Calculated properties

monoclinic TlCuTiS3 (P2_1/m, monoclinic); HSE06; volume 21 Å3/atom
rhombohedral Ag3CuSe2 (R32, rhombohedral), -1.5% equibiaxial strain in (11-20); r2SCAN+SOC; volume 21 Å3/atom
tetragonal MoMn3Pd12 (P4/mmm, tetragonal); PBEsol; volume 14 Å3/atom
CdSnSSe (Pmm2), at 4 GPa; r2SCAN+rVV10; volume 22 Å3/atom